First-principles data

r2SCAN+rVV10 run on α-cristobalite SiO2(101) surface with 4.9 single silanol groups per nm², band of the symmetric N-H stretch of NH2 bonded to Hf (one mode per cell) at the reacting site after the step O-HfI3* + NH3 → O-HfI2(NH2)* + HI (earlier: HfI4 binds at O-H and loses I as HI), in-plane cell area of 1.6 nm² (remark: not checked against measurements; the product may have lower forms) finished: out-of-plane IR intensity per cell = 0.3 km/mol